Simulation summary

## YZr₅In₆ (Immm, #71)
DFT-PBEsol results
Debye temperature from elastic constants: 292.2 K

## NbNiAl₂ (P4/mmm, #123)
DFT-PBEsol results
Debye temperature from elastic constants: 505.4 K

## K₂CeAg₂S₄ (C2/m, #12)
PET-OMat-S (machine-learned potential) results
Debye temperature from elastic constants: 229.1 K

## SrPb₂Te₃ (Immm, #71)
DFT-PBEsol results
Debye temperature from elastic constants: 180.8 K

## Na₃Ba₃AsSb₂ (P6̄2m, #189)
DFT-PBEsol results
Debye temperature from elastic constants: 216.3 K

## Ge₄C (R3̄m, #166)
DFT-PBEsol results
Debye temperature from elastic constants: 383.8 K

## Ag₂SiO₃ (silver metasilicate) (Pmmn, #59)
SevenNet-0 (machine-learned potential) results
Debye temperature from elastic constants: 296.6 K

## MoRu₆Al₅ (Immm, #71)
DFT-PBEsol results
Debye temperature from elastic constants: 513.8 K